Calculated properties

1. Fe2Co3Pt3 (space group P-4m2), -2.4% uniaxial strain along [001]: PBEsol density of electronic states g(E) within roughly 0.2 eV on either side of the Fermi level 0.809 states/eV per atom, spin polarization near the Fermi level -48.31 %, largest on-site spin moment 3.008 μB
2. GaAlN2 (space group Pmc21), -3% strain applied along the [010] axis: PBE average volume per atom 11.0 Å³ per atom
3. Lu2GaAlS5O (space group Cm): WC (remark: doubtful: it includes the strain energy of another functional's geometry) E_f -1.59 eV atom⁻¹
4. Zn5S2Se2Te (space group Imm2): SevenNet-l3i5 (machine-learned potential) E_f -0.68 eV atom⁻¹
5. cubic K2SnBr6 (space group Fm-3m): PBEsol average volume per atom 32.4 Å³ per atom
6. TaMo3S5Se3 (space group Pm), +1.5% uniaxial strain along [001]: PBE+rVV10L density of electronic states g(E) within roughly 0.4 eV on either side of the Fermi level 0.235 states/eV per atom
7. HfVO4 (space group Pmn21): PBE (remark: doubtful: it includes the strain energy of another functional's geometry) E_f -2.93 eV atom⁻¹
8. La4Y2O9 (space group C2/m), +0.8% equibiaxial strain in (001): PET-OMAD-S (machine-learned potential) (remark: doubtful: it relaxed to a cell whose proportions differ from the given one's by over 8%) E_strain 1.157 meV per atom, mean in-plane normal stress in the tension-positive convention 1.486 GPa
9. SnGeSiO6 (space group P2): MACE-MPA-0 (machine-learned potential) (remark: without LO-TO splitting) highest-frequency Γ mode without LO–TO splitting 1029 cm⁻¹
10. EuSrTi2O6 (space group I-42m): PBEsol net magnetization 0.68 Bohr magnetons per atom
11. TaSTe (space group P-6m2): r2SCAN+rVV10 D(E_F) 1.125 states/eV per atom
12. HfSnSe4 (space group Imma): r2SCAN lowest optical phonon frequency at Γ (imaginary shown as negative) 26.33 cm⁻¹